Calculated properties

According to rev-vdW-DF2, SnNi5S2 in I4/mmm, no. 139 has an E_form of -0.37 eV per atom.

According to PET-OMat-S (machine-learned potential), GaB3N2Sb2 in Pm, no. 6 (remark: doubtful: it includes the strain energy of another functional's geometry) has an E_form of 0.32 eV per atom.

At the OFR2 level, PbCdAsSb in I212121, no. 24 (remark: doubtful: it includes the strain energy of another functional's geometry) shows an E_form of 0.03 eV per atom.

According to vdW-DF2, GaNi2PtSc4 in R-3m, no. 166 has an E_form of -0.75 eV per atom.